Formula	Symmetry	System	Functional	Result
MgTl	Pm-3m	fixed LiTl cell	PBEsol	electronic DOS in a window of about ±0.2 eV centered on the Fermi energy 0.301 states/eV per atom; avg. Fermi velocity v_F 16.77 10⁵ m/s
Ni2CuSn	I4/mmm	ε_biax = +2% in the (001) plane, all other strains zero	WC	electronic DOS in a window of about ±0.2 eV centered on the Fermi energy 0.614 states/eV per atom; avg. Fermi velocity v_F 4.943 10⁵ m/s
ordered Sn0.4Si0.1Ge0.5	Cm	-	r2SCAN+SOC	electronic DOS in a window of about ±0.2 eV centered on the Fermi energy 0.017 states/eV per atom
CaLa2AlO	P4/mmm	-	LAK	electronic DOS in a window of about ±0.2 eV centered on the Fermi energy 0.502 states/eV per atom
WRuCu2	I-4m2	-	revTPSS	electronic DOS in a window of about ±0.2 eV centered on the Fermi energy 0.464 states/eV per atom; avg. Fermi velocity v_F 3.154 10⁵ m/s
Nb3Mo4	R3m	-	r2SCAN	electronic DOS in a window of about ±0.2 eV centered on the Fermi energy 0.529 states/eV per atom
Ti2RhPtGa2	P-6m2	(0001) in-plane biaxial strain of +0.8%	v2-sregTM	electronic DOS in a window of about ±0.2 eV centered on the Fermi energy 0.582 states/eV per atom
PdCd2	P-3m1	-	vdW-DF3-opt2	electronic DOS in a window of about ±0.2 eV centered on the Fermi energy 0.363 states/eV per atom; avg. Fermi velocity v_F 8.542 10⁵ m/s
CoSbS	Pmn21	on the lattice of CoAsS	r2SCAN	electronic DOS in a window of about ±0.2 eV centered on the Fermi energy 0.054 states/eV per atom
Ru2Rh	P-6m2	-	PBEsol+SOC	electronic DOS in a window of about ±0.2 eV centered on the Fermi energy 0.958 states/eV per atom
WMoRu4Ag2	Amm2	-	MS-PBEl	electronic DOS in a window of about ±0.2 eV centered on the Fermi energy 0.937 states/eV per atom
WNi2	Cmcm	-	HISS	electronic DOS in a window of about ±0.2 eV centered on the Fermi energy 0.230 states/eV per atom
LaSrMgIn	F-43m	-	r2SCAN+rVV10	electronic DOS in a window of about ±0.2 eV centered on the Fermi energy 0.625 states/eV per atom; avg. Fermi velocity v_F 3.568 10⁵ m/s
Ti5Pd	Cmmm	-	HSE06	electronic DOS in a window of about ±0.2 eV centered on the Fermi energy 0.811 states/eV per atom
Cr2InB2	Cmmm	+4.5% uniaxial strain along [010], other dimensions held	HSE06	electronic DOS in a window of about ±0.2 eV centered on the Fermi energy 0.514 states/eV per atom; E(ε) − E(0) 16.05 meV per atom; applied uniaxial stress (σ > 0 for tension) 9.882 GPa
TaWAs2	Imm2	-	PBEsol	electronic DOS in a window of about ±0.2 eV centered on the Fermi energy 0.364 states/eV per atom; avg. Fermi velocity v_F 4.971 10⁵ m/s; G_H 105.3 GPa; VRH-averaged elastic modulus E 270.1 GPa; Poisson's ratio (Voigt–Reuss–Hill average) 0.282; aggregate compressional wave velocity V_P 5.178 km s⁻¹
RuCuP	F-43m	fixed RuPdP cell	PBEsol	electronic DOS in a window of about ±0.2 eV centered on the Fermi energy 0.521 states/eV per atom; avg. Fermi velocity v_F 5.894 10⁵ m/s
TiIrRhCd	I-4m2	fixed TiIrRhIn cell	vdW-DF3-opt2	electronic DOS in a window of about ±0.2 eV centered on the Fermi energy 0.462 states/eV per atom; avg. Fermi velocity v_F 5.390 10⁵ m/s
K6Hg3O	C2/m	at p = 2 GPa	LDA	electronic DOS in a window of about ±0.2 eV centered on the Fermi energy 0.521 states/eV per atom
Nb4RuMo3	P4/mmm	-	WC	electronic DOS in a window of about ±0.2 eV centered on the Fermi energy 0.635 states/eV per atom
CoNi2	I4/mmm	(001) in-plane biaxial strain of +1%	PBEsol	electronic DOS in a window of about ±0.2 eV centered on the Fermi energy 1.026 states/eV per atom; avg. Fermi velocity v_F 3.284 10⁵ m/s; spin polarisation in the vicinity of the Fermi level -69.20 %; maximum local spin moment 1.732 μ_B; E(ε) − E(0) 2.158 meV per atom; mean in-plane normal stress in the tension-positive convention 3.129 GPa
CoIrGe2	Pmn21	-1% uniaxial strain along [010]	PBEsol	electronic DOS in a window of about ±0.2 eV centered on the Fermi energy 0.785 states/eV per atom; E(ε) − E(0) 0.642 meV per atom; applied uniaxial stress (σ > 0 for tension) -1.444 GPa
CdRh2In	Fm-3m	-	HSE06	electronic DOS in a window of about ±0.2 eV centered on the Fermi energy 0.291 states/eV per atom; avg. Fermi velocity v_F 7.600 10⁵ m/s
Al5N3As2	R3m	fixed Ga5N3As2 cell	PBEsol	electronic DOS in a window of about ±0.2 eV centered on the Fermi energy 0.150 states/eV per atom